Task: estimate the r2SCAN meta-GGA result for TaOTe (Pmn2_1, #31).
Answer: density of states within about 0.2 eV of the Fermi energy 0.588 states/eV per atom